DFT results

dissociation step *CH3C(CH2)NC → *CH3C(CH2)N + *C on the (111) facet of NiSi terminated by both Ni and Si by harmonic transition-state theory on rev-vdW-DF2 (remark: this method missed its lab check on barriers; the surface itself rearranges; the barrier may be far too high, as the path may not begin at the reactant's lowest pose) => log10 k_fwd (s⁻¹) at 200 °C -0.4, log10 k_fwd (s⁻¹) at 300 °C 2.1, log10 k_fwd (s⁻¹) at 400 °C 3.9, log10 of the reverse reaction rate per site in s⁻¹ at unit coverages and 300 °C -0.9
Sn_Rh substitutional defect in the outermost plane of the stepped Rh(211) facet by r2SCAN+rVV10 on rescaled rev-vdW-DF2 geometries (remark: the same calculation in rev-vdW-DF2 missed its lab check on pure metals; the slab may have a lower magnetic state) => impurity formation energy E_form for Sn in place of Rh, relative to the elemental solids α-Sn and Rh -2.62 eV, E_seg (vs. equivalent site 4.5 Å deep, negative when this site is preferred) -2.14 eV
a stack of SiO2 on the polar faces of 4H-SiC, interface 2, the C face, (000-1), of 4H-SiC against SiO2 by DFT-r2SCAN (remark: one small model of the interface; the same calculation in HSE06 missed its lab check) => valence band offset (VBM of 4H-SiC less that of amorphous SiO2) 1.91 eV, conduction band offset (CBM of amorphous SiO2 less that of 4H-SiC) 1.85 eV
tetragonal (P42/nmc) phase of Hf0.5Zr0.5O2 doped with Y on 6.25% of cation sites, with 1.56% of the O sites vacant for charge compensation, Hf15Zr15Y2O63 SQS supercell, one configuration, matched to the polar phase's (111) plane at +2% biaxial strain, own lowest-energy orientation by DFT (LDA) (remark: not checked against measurements; the tetragonal cell is distorted, and is tetragonal only on average) => tr(ε∞)/3 5.25
W (110), bare, HfCl4 adsorbed on a full inhibitor layer of 1,2-ethanedithiol (bound by ethanedithiol → C2H4* + 2 S* + H2; 2.0 per nm²), less one molecule per cell,, A = 1.48 nm², P = 10 Pa by transition-state theory on optB88-vdW//r2SCAN+rVV10 (remark: not checked against measurements; with estimated vibrations) => log₁₀ of the equilibrium fractional surface coverage of the undissociated molecule at 250 °C, reactions excluded 0.0
HfO2 (Pca21, orthorhombic), V_O, oxygen site having 4 hafnium neighbours, mean distance 2.18 Å, excess of spin-up over spin-down worth 0 μB at charge +2 and 1 μB at charge +1, charge +1 relaxed to a metastable form by DFT-r2SCAN (remark: from an extrapolated curve; such barriers missed their lab check, and real ones can be far lower) => Eb,n (classical, CC diagram, q = +2 before capture) 0.08 eV
cubic BAs (F-43m, cubic), Cr_B, 1×10^20 uncharged defects per cm³, each with 3 unpaired electrons by r2SCAN + T-matrix and Boltzmann transport (remark: this method missed its lab check; leaves out scattering by the defect's spin or reorientation; rough, as an atom is too loosely held to be harmonic) => κ_lat(200 K) 61.6 W/m-K, κ_lat(400 K) 60.8 W/m-K, κ_lat(600 K) 55.7 W/m-K
6-atom Cu cluster on Si(100)-(2×1):Cl with one Cl on each dimer atom, most stable structure that is 3D or stands on the surface by r2SCAN+rVV10 (remark: an atom lies within the surface) => shortest Cu-Cu distance in the cluster 2.22 Å, nearest-neighbour distance to surface Cl 2.13 Å, sum of the Bader charges of the cluster atoms 0.34 e, net Hirshfeld spin moment of the cluster 0.0 μ_B, binding energy of the cluster to the surface, relative to the free cluster in the same frozen geometry (positive if bound) 5.31 eV
SrTiO3–BaTiO3 perovskite superlattice with (001) orientation, 1 and 1 cation planes in turn, stress-free, space group Cm by DD-PBE0 on r2SCAN+rVV10 geometries (remark: not checked against measurements) => calculated bandgap 3.59 eV
Pd15P2 (R-3, rhombohedral), crystal structure from r2SCAN by r2SCAN+SOC + Boltzmann transport with a constant relaxation time (remark: the same calculation in r2SCAN missed its lab check on Hall coefficients for a constant mean free path; the mean Hall coefficient's sign depends on the scattering that is assumed) => initial slope dρ_H/dB of the ordinary Hall resistivity for B ∥ a at 295 K (negative if electron-like) -6.39 ×10⁻¹⁰ m³/C, normal Hall coefficient at 295 K in a weak magnetic field parallel to c (negative for n-type conduction) -5.33 ×10⁻¹⁰ m³/C, orientation-averaged normal Hall coefficient at 295 K (low field, negative for n-type conduction) -6.04 ×10⁻¹⁰ m³/C
amorphous In-Ga-Zn-O (In:Ga:Zn = 2:1:1), Ga atom (neighbours O at 1.83, 1.86 and 1.95 Å; H at 1.57 Å; nearest metal In at 3.02 Å; 1.57 Å from the defect) at interstitial H (charge -1; as H on metal; nearest metals Ga at 1.6 Å, Zn at 2.4 Å, In at 2.7 Å, In at 3.3 Å and In at 3.3 Å) by HSE06 ΔSCF on r2SCAN geometries (remark: not checked against measurements; a learned potential made the glass; usually not the lowest form at this charge; without the cell's charged background, about 0.2 eV higher per unit of positive charge) => XPS chemical shift ΔEb of the Ga 2p level relative to its mean in the defect-free film -0.12 eV
gas-phase reaction Mg(tBu)2 → Mg(tBu) + tBu by PBE0-D3(BJ) => Mg-C bond length to the leaving ligand in the reactant 2.130 Å, total Wiberg-Mayer bond order to the leaving ligand 0.45, relaxed force constant of the bond that breaks 134 N/m, total Bader charge of the departing ligand in the reactant complex -0.75 e, De to unrelaxed fragments 218 kJ mol⁻¹